Simulation summary

r²SCAN predicts that PuRh₂Si₂ in I4/mmm, tetragonal has an interband ε2 (3 eV) of 12 and an interband ε2 (5 eV) of 7.7.

r²SCAN gives Mg₂Pt₄Al₃ in Cmce, orthorhombic an interband ε2 (3 eV) of 10 and an interband ε2 (5 eV) of 5.8.

r²SCAN gives NiPd5 in P4/mmm an interband ε2 (0.5 eV) of 112, an interband ε2 (0.75 eV) of 53, an interband ε2 (1 eV) of 40, an interband ε2 (1.25 eV) of 32, an interband ε2 (1.5 eV) of 28 and an interband ε2 (2 eV) of 18.

r²SCAN predicts that MoCrSi₄ in C2/m, monoclinic has an interband ε2 (0.5 eV) of 4.4, an interband ε2 (0.75 eV) of 5.3, an interband ε2 (1 eV) of 7.2, an interband ε2 (1.25 eV) of 7.3, an interband ε2 (1.5 eV) of 7.6 and an interband ε2 (2 eV) of 9.2.

r²SCAN gives La7Pt5 in C2/m an interband ε2 (3 eV) of 5.4 and an interband ε2 (5 eV) of 7.6.

r²SCAN gives Y₂Ir₃CuP₄ in P-4m2, tetragonal an interband ε2 (3 eV) of 11 and an interband ε2 (5 eV) of 8.6.

r²SCAN predicts that Ca₃Mg₂Ag₇ in R-3m, rhombohedral has an interband ε2 (0.5 eV) of 131, an interband ε2 (0.75 eV) of 51, an interband ε2 (1 eV) of 23, an interband ε2 (1.25 eV) of 11, an interband ε2 (1.5 eV) of 6.5 and an interband ε2 (2 eV) of 4.3.

r²SCAN predicts that La3CoGa in C2/m has an interband ε2 (0.5 eV) of 77, an interband ε2 (0.75 eV) of 53, an interband ε2 (1 eV) of 36, an interband ε2 (1.25 eV) of 32, an interband ε2 (1.5 eV) of 29 and an interband ε2 (2 eV) of 23.

r²SCAN predicts that ZrPd₁₅In₄ in P4/mmm, tetragonal has an interband ε2 (3 eV) of 12 and an interband ε2 (5 eV) of 6.1.

r²SCAN predicts that skutterudite EuFe₄P₁₂ has an interband ε2 (0.5 eV) of 16, an interband ε2 (0.75 eV) of 12, an interband ε2 (1 eV) of 9.7, an interband ε2 (1.25 eV) of 4.4, an interband ε2 (1.5 eV) of 3.0 and an interband ε2 (2 eV) of 7.8.

r²SCAN gives Ca6RhAg5 in Cmmm an interband ε2 (0.5 eV) of 25, an interband ε2 (0.75 eV) of 23, an interband ε2 (1 eV) of 28, an interband ε2 (1.25 eV) of 18, an interband ε2 (1.5 eV) of 11 and an interband ε2 (2 eV) of 7.7.

r²SCAN gives Ta₂MnB₂ in Immm, orthorhombic an interband ε2 (0.5 eV) of 66, an interband ε2 (0.75 eV) of 49, an interband ε2 (1 eV) of 39, an interband ε2 (1.25 eV) of 31, an interband ε2 (1.5 eV) of 31 and an interband ε2 (2 eV) of 21.